Computed values

With GGA-PBEsol, we obtain for Co3 Ta1 (#194) a density of electronic states g(E) within roughly 0.2 eV on either side of the Fermi level of 0.945 states/eV per atom and an energy difference ΔE with respect to the R$\bar{3}$m phase of 7.07 meV/atom.

Calculations on TaRuGe (P-6m2) with HSE yield an elastic stiffness constant C$_{13}$ of 103.0 GPa, an elastic stiffness constant C$_{33}$ of 449.3 GPa, an elastic stiffness constant C$_{44}$ of 71.60 GPa, a Poisson's ratio (Hill) of 0.322, an isotropic aggregate V$_{P}$ of 5.402 km s⁻¹ and a transverse wave speed c$_{T}$ in a polycrystalline solid of 2.767 km s⁻¹.

With MACE-MPA-0 (machine-learned potential), we obtain for Ag3 Co2 Ru3 (#38) (remark: doubtful: it relaxed to a cell whose proportions differ from the given one's by over 8%) a Voigt–Reuss–Hill shear modulus of 47.03 GPa, a Young's modulus (Voigt–Reuss–Hill average) of 127.9 GPa, a Poisson's ratio (Hill) of 0.360, an isotropic aggregate V$_{P}$ of 4.496 km s⁻¹, a transverse wave speed c$_{T}$ in a polycrystalline solid of 2.102 km s⁻¹ and an elastic-constant Debye temperature T$_{D}$ of 288.8 K.

Calculations on LuCu2As2 (P-3m1) with GGA-PBEsol yield a crystal density of 8.589 g cm⁻³, an avg. NN distance r$_{NN}$ of 2.475 Å, a unit-cell parameter a of 3.995 Å, a lattice parameter c of 6.320 Å and a mean distance between the lutetium site and the 6 closest atoms of 2.820 Å.